amorphous InGaZnO4 of low density (5.53 g/cm³), In atom (neighbours O at 2.08, 2.16, 2.17, 2.22, 2.27 and 2.30 Å; nearest metal Zn at 3.01 Å; 4.14 Å from the defect) at an O vacancy with one H 2.1 Å away (charge 0; as H on metal; the missing O was bonded to 2 In and 1 Zn; the metals nearest to the vacant site are In at 2.1 Å, In at 2.1 Å, Zn at 2.4 Å, Zn at 3.6 Å and Zn at 3.6 Å) by HSE06 on r2SCAN geometries (remark: a learned potential made the glass; the structure isn't a minimum in HSE06; it may ionize in a larger cell; this form is never the stable one in HSE06) => s-orbital spin population in the atom's PAW sphere 0.005 electrons, p component of the local spin magnetization in the PAW sphere 0.003 electrons, d component of the site-projected spin magnetisation (PAW sphere) 0.001 electrons